1. aqueous cleavage of the Ge-Ge bond of Ge(OH)2-Ge on an edge of a ten-atom cage cut from germanium and capped with H, as on a (100) face (a cluster model of germanium) by water, direct pathway with no adduct intermediate, in pure water, 3 extra water molecules treated explicitly: ωB97M-V/SMD//B3LYP-D4 (remark: this method missed its lab check; rough, as its top isn't a saddle; ωB97M-V's barriers for Ge and SiGe are far above those from measured etch rates) gas-phase electronic energy component of the Gibbs free energy of activation at 25 °C 110.6 kJ mol⁻¹, implicit solvation contribution to the free energy barrier at 25 °C -25.9 kJ mol⁻¹, ΔZPE term of the free-energy barrier ΔG‡ at 25 °C 0.3 kJ mol⁻¹, thermal correction to ΔH‡ at 25 °C (ZPE not included) -0.6 kJ mol⁻¹, activation entropy term −TΔS‡ at 25 °C 45.3 kJ mol⁻¹
2. NaCl-type AlN with Fe substituting 8.33% of the cations, no applied stress, one SQS realization with cell contents Al44Fe4N48: r²SCAN (remark: not checked against measurements; an electronic state is unsure) lattice constant a 4.061 angstrom
3. monoclinic HfO2(001) between Ti3AlC(001) electrodes, Al atom (bonded to 1 O at 1.86 Å and 6 Ti at 2.73 to 3.18 Å; 2.8 Å from the defect's centre; in the electrode's outer plane) at Si on Ti's site (in the electrode's outer plane) in a stack: r²SCAN (remark: one small model of the interface; atoms move off their sites; the stack's own moments are left out) Al Bader charge (ground state) 0.04 e
4. bare InP(110), Cl atom (in Cl3Si; bonded to Si; one of 3 alike) of reacted SiCl4 (split into Cl3Si (on P) and Cl (on In)), coverage 0.68 per nm²: r2SCAN on r2SCAN+rVV10 geometries (remark: other products may be lower) Cl Bader charge (ground state) -0.74 e, Cl Bader charge (core-hole state, incl. hole charge) -0.03 e, Bader electron gain ΔN of the adsorbate in response to core ionization (overestimates the transferred charge) 0.43, initial-state Cl 2p3/2 CLS range over like atoms (max − min) 0.39 eV
5. product complex of the gas-phase abstraction Ni(tmeda)Cl2 + NH2 → Ni(CH3N(CH2)CH2CH2N(CH3)CH3)Cl2 + NH3, doublet; tmeda: tetramethylethylenediamine: ωB97M-V//ωB97X-D3(BJ) (remark: not checked against measurements; spin-contaminated) ΔH(298 K) relative to separated reactants -147.5 kJ mol⁻¹
6. Br-modified Al(111) (3.6 Br nm⁻² added to the bare surface), recoil ejection of Br from the surface, outward normal impulse on an outermost bromine atom bound to 1 surface aluminum atom, 0.83 nm² simulation cell at 0 K: r2SCAN+rVV10 on r2SCAN geometries (remark: the same calculation in r2SCAN missed its lab check on differences between elements' cohesive energies) unrelaxed binding energy of Br (cost of removal as a neutral atom, all atoms fixed) 3.23 eV
7. 4H-SiC, vanadium replacing Si adjacent to a C vacancy, h site of C, k site of Si, net magnetization 1 μB in the +2 charge state and 2 μB in the +1 charge state, +1 charge state in a metastable structure: DD-r2SCAN (2+/+) CTL above the VBM 0.48 eV, (2+/+) CTL below the CBM 3.02 eV
8. adsorbed Ru(acac)2(CO)2 → adsorbed Ru(acac)(CO)2 + adsorbed acac on Ru(10-15) pre-covered by Si at 5.9 nm⁻², 1.69 nm² cell, acac: acetylacetonate: RPBE//rev-vdW-DF2 (remark: DFT didn't follow the whole path) transition-state level on the energy profile, with the gas-phase reactant as zero 1.53 eV
9. 3-atom Ta cluster on the β-Si3N4(10-10) surface terminated by 4.5 NH2 and 4.5 NH per nm², best structure from the search, no reaction with the substrate: GGA-PBEsol (remark: the same calculation in r2SCAN+rVV10 missed its lab check; rests on an intact structure that is metastable against reacting with the surface; the flat form isn't level) −E_form per atom of the adsorbed cluster, relative to isolated adatoms (positive = stable) 3.19 eV, energy per atom relative to the bulk metal 3.71 eV, energy released per atom on forming the adsorbed cluster from free gas-phase atoms (positive if exothermic) 5.22 eV
10. transition state of boron in-diffusion at the (110) surface of tungsten, 1.8 B atoms per nm², between the lowest-energy surface and subsurface (depth ≤ 2.15 Å) sites: rev-vdW-DF2 frozen-host vibration frequency of the boron atom for the softer of its two modes transverse to the path 357 1/cm, vibrational wavenumber of B in the frozen host (upper of two modes normal to the path) 967 1/cm
11. amorphous oxide of In and Zn in the atomic ratio 5:1, O atom (bonded to 4 In; 3.05 Å from the defect) at an O vacancy (charge 0; the missing O was bonded to 2 In and 1 Zn; nearest metals In at 1.2 Å, In at 2.1 Å, Zn at 2.2 Å, Zn at 3.1 Å and In at 3.4 Å): HSE06 on r2SCAN geometries (remark: such values missed their lab check; a learned potential made the glass) C_Q (e²qQ/h) of ¹⁷O 3.77 MHz
12. monoclinic ZrO2 in P21/c, La on Zr's site next to Y on Zr's site, charge -1, spin 1/2, about C1 symmetry, nucleus: La with 7 O at 2.26 to 2.45 Å, part of the defect, 2.31 Å from the atom with the most spin: PBEsol on HSE06 geometries (remark: this charge is never the stable one) Voronoi spin population of the atom 0.035 electrons
13. bare Mo(110), band of the C-H stretch of CH3 bonded to N (the higher in wavenumber of 2 such; 2 modes per cell) at the reacting site before the step NMe2* → NMe* + CH3* (earlier: NMe2 is adsorbed alone), 1.1 nm² cell: r2SCAN+rVV10 average length of the bonds undergoing the stretching vibration 1.099 angstrom, Cartesian interatomic force constant along the bond 28.1 eV/Å²
14. OH-terminated amorphous InGaZnO4 (6.9 OH nm⁻²), band of the scissor of SiH2 bonded to two O (mixed with the bend of OH bonded to Ga and In; one mode per cell) at the reacting site after the step O-SiH2(NEt2)* + H2O → O-SiH2(OH)* + HNEt2 (earlier: SiH2(NEt2)2 binds at O-H and loses NEt2 as HNEt2), cell area 1.2 nm²: r2SCAN+rVV10 (remark: not checked against measurements; one small patch, and a learned potential made the glass; the product may have lower forms) I_IR per cell (E ⊥ surface) 9.3 km/mol
15. theta-Al2O3, F replacing O adjacent to Mg replacing Al, charge -1, spin 1/2, on the O site with 3 Al at a mean 1.83 Å and the Al site with 6 O at a mean 1.93 Å, about C1 symmetry, nucleus: O with 3 Al at 1.77 to 1.80 Å, 1.77 Å from the atom with the most spin: HSE (remark: this charge is never the stable one) ¹⁷O isotropic hyperfine coupling constant -162 MHz, ¹⁷O anisotropic HFCC A_aniso (A∥ = A_iso + 2A_aniso) -11.9 MHz, ¹⁷O NQCC 2.93 MHz, quadrupole asymmetry parameter 0.33, Voronoi spin population of the atom 0.090 electrons, PAW-sphere s spin population of the atom 0.017 electrons
16. wurtzite ZnO with Na on 8.33% of the cation sites and compensating vacancies on 4.17% of the O sites, stress-free, one quasi-random Zn44Na4O46 cell, lowest unconstrained path found for polarization reversal in 48 formula units: GGA-PBEsol (remark: not checked against measurements) transition-state energy for polarization switching, relative to the initial polar state 44.4 meV per formula unit
17. amorphous Ta2O5 surface at a coverage of 4.7 OH per nm², O atom (bonded to H and C, and to Ta of the surface) of intact adsorbed MeOH, surface concentration Γ = 0.79 nm⁻²: HSE06 ΔSCF on r2SCAN+rVV10 geometries (remark: its lab check passed, but had no case like this; one small patch, and a learned potential made the glass; the surface is metastable, as it has a lower form) O 1s binding energy (referenced to the vacuum level of the adsorbate-free surface, calibrated to one measured line) 538.84 eV, O 1s chemical shift referenced to the substrate's own O 1s line 3.53 eV
18. bare TiN(100) surface, N atom (in C4H12HfN2; bonded to 2 C and Hf, and to Ti of the surface) of the adsorbed product of the step Hf(NMe2)3* → Hf(NMe2)2* + NMe2* (earlier: Hf(NMe2)4 dissociates at its bond to NMe2), surface concentration Γ = 0.86 nm⁻²: r2SCAN ΔSCF on r2SCAN+rVV10 geometries (remark: not checked against measurements; the program warned about the relaxation's electronic state; the product may have lower forms) N 1s CLS (reference: N bonded to 2 C and Hf in gaseous Hf(NMe2)4, adsorbate-free surface WF added) -1.31 eV, initial-state N 1s CLS (ref.: N bonded to 2 C and Hf in gas-phase TDMAHf, work function Φ of the adsorbate-free surface added) 0.66 eV, final-state (screening) part of the N 1s shift (relative to N bonded to 2 C and Hf in gaseous Hf(NMe2)4, after adding the adsorbate-free surface's work function) -1.97 eV
19. amorphous oxide of In and Ga in the atomic ratio 1:1, Ga atom (bonded to 4 O at 1.81 to 1.87 Å), pristine, quenched model 8: LAK on r2SCAN geometries (remark: such values missed their lab check; a learned potential made the glass) ⁷¹Ga NMR quadrupolar coupling parameter C_Q 23.9 MHz
20. titanium interstitial in amorphous Ta39Al14N47, initially placed in the largest voids and relaxed, averaged over sites: PBEsol on r2SCAN geometries (remark: the same calculation in r2SCAN missed its lab check; a learned potential made the glass; some hops end in hardly any well; single hops understate the barrier to diffusion) lowest single-hop migration barrier 1.67 eV, E_sol at the TS of the minimum-barrier hop (vs. bulk Ti) 1.24 eV
21. α-cristobalite SiO2(101) with a single-silanol surface concentration of 4.9 × 10¹⁴ cm⁻², reaction O-ZrI3* + H2O → O-ZrI2(OH)* + HI (co-reactant's ligand exchange; following O-H* + ZrI4 → O-ZrI3* + HI; the grafted Zr is bonded to one O and one OH of the surface), 1.63 nm² supercell: r2SCAN+rVV10 (remark: not checked against measurements; includes a rearrangement of the surface) initial-state adsorption energy ΔE_ads (negative if energetically favourable) -1.07 eV
22. Zn2SnO4 (P4122):F_O 6.25%, 3.1×10²¹ cm⁻³, periodic array of neutral dopants, site beside 3 Zn and 1 Sn, at the undoped r2SCAN lattice, site symmetry 1: r²SCAN (remark: not checked against measurements; another form is close in energy, and other methods may prefer it) change in the Fermi level's height above the CBM on including SOC (rigid bands of the undoped host filled with as many electrons) -0.001 eV
23. bare GaN(10-10) surface, Sn atom (bonded to 4 N, and to N of the surface) of intact adsorbed Sn(NMe2)4, surface concentration Γ = 1.01 nm⁻²: PBEsol ΔSCF on r2SCAN+rVV10 geometries (remark: its lab check passed, but had no case like this; its calibration, in a metal, may not carry over) Sn 3d5/2 binding energy (referenced to the vacuum level of the adsorbate-free surface, calibrated to one measured line) 491.29 eV
24. thermal ALD of Co on Co(0001) from Co(EtCp)2, then N2O, doses: 10 Pa for 2 s then 100 Pa for 10 s, with 5 s purges: a mean-field microkinetic model on rev-vdW-DF2 (worse than guessing on published processes) (remark: this model missed its lab check; may miss an oxide, with no Hubbard U; the model has no sink for the precursor's carbon, so any that stays limits growth; saturation is unsure, as dense layers rebuild the surface; rests on which adsorbates are assumed to crowd each other; the precursor may go on decomposing, so the real window may end far lower; the film may be impure) minimum temperature of the ALD window, scanned from 50 to 400 °C 275 °C
25. amorphous phase of In-Ga-Zn-O with 4:1:1 cation stoichiometry, O atom (bonded to 1 In, 1 Ga and 1 Zn at 1.82 to 2.10 Å), pristine, quenched model 5: r2SCAN with semicore states (remark: such values missed their lab check; a learned potential made the glass) C_Q (e²qQ/h) of ¹⁷O 4.68 MHz
26. Al(CH3)2Cl* → Al(CH3)2* + Cl* on a NiAl(110) slab (Al/Ni-terminated) with a preadsorbed Cl coverage of 7.5 nm⁻², surface cell area 0.94 nm²: harmonic transition-state theory on rev-vdW-DF2 (remark: this method missed its lab check on clean surfaces' barriers; no saddle was found on the path; may be too fast, as any rise to the separated fragments isn't counted) log10 of the reactive sticking coefficient at 300 °C, neglecting site blocking by the layer -11.5
27. breaking of the Si-N bond by H2F3⁻(aq) in SiN_x modeled as the cluster Si(NHSiH3)(NH2)2-NHSiH3, microsolvated by 3 extra waters, 1 mol/L etchant, associative route: ωB97M-V/SMD//B3LYP-D4 (remark: this method missed its lab check; the change with temperature is unreliable; probably overstates the barrier, as another protonated group would leave first; ωB97M-V's Si-N barriers are far below those from measured etch rates) ΔG‡ at 80 °C (maximum rise in G from the reactants or any prior minimum) 42.5 kJ mol⁻¹, log10 k (Eyring, per bond, k in s⁻¹, 80 °C, 1 M etchant) 6.6
28. hexagonal La2O3(0001) hydroxylated to 10.0 OH groups/nm², surface O atom (bonded to H and 2 La; accepting an H bond from O, donating an H bond to Cl; level with the adsorbate-free surface's top heavy atom) beside reacted SiHCl3 (split into Cl2HSi (on O) and Cl (on La)), surface concentration Γ = 0.83 nm⁻²: r2SCAN+rVV10 (remark: one of several forms of this termination; the surface is metastable, as it has a lower form; other products may be lower) d(O–H) 0.97 angstrom, shortest O-La bond distance 2.44 angstrom, distance from O to its farthest bonded La neighbor 2.60 angstrom, accepted H-bond length (H···acceptor, O donor) 1.51 angstrom, H···A contact length of the donated hydrogen bond (A = Cl) 2.51 angstrom
29. gaseous SiMe(OSiH3), name: methyl(siloxo)silicon: binary-encounter-Bethe (BEB) theory on G0W0 levels//ωB97X-D3(BJ) (remark: not checked against measurements) electron kinetic energy at the ionisation cross-section peak (E_peak) 68 eV
30. the fifth transition state in the aqueous cleavage of the Si-O bond of SiF3-OHf(OH)3 (a cluster model of a silicate of Hf) by water, 3 further explicit waters, in pure water, associative path; at this point: Si-O breaks: ωB97M-V/SMD//B3LYP-D4 bond order (Wiberg) of the Si–O linkage to the departing fragment 0.07, intrinsic atomic orbital partial charge on the central silicon atom 1.99 e, leaving-oxygen IAO charge -0.83 e
31. SiH3N(CH3)2(ads) → N(CH3)2(ads) + SiH3(ads) on Si-terminated TiSi2(111) (C54 phase) precovered with 4.4×10¹⁴ CH3CH(CH3)O per cm², surface cell area 1.36 nm²: optB88-vdW//rev-vdW-DF2 (remark: the same calculation in rev-vdW-DF2 missed its lab check on clean surfaces' barriers; the layer has a lower arrangement that the search missed; the surface itself rearranges; counts from the reactant's rearranged layer; the top may be too high, as its layer is in a higher form than the reactant's; the search may have missed a lower arrangement of the layer; it binds differently on the clean surface; the clean surface's value is doubtful) transition-state destabilization relative to the clean surface, both energies referenced to the gas (positive = less stable) 3.24 eV
32. amorphous GeSe2, reaction Ge-Se + HF → Ge-F + H-Se of one molecule with one Ge-Se bond, at one 2.44 Å bond picked for a low transition state, with the attacked Ge bonded to 2 Se, and the leaving Se to 2 Ge at an angle of 94° to the bond: PBE0-D3(BJ) on r2SCAN+rVV10 geometries (remark: a learned potential made the glass) calculated supercell bandgap at the Γ point prior to insertion of the molecule 2.39 eV, calculated Γ–Γ gap of the periodic cell at the reactant-complex geometry 2.41 eV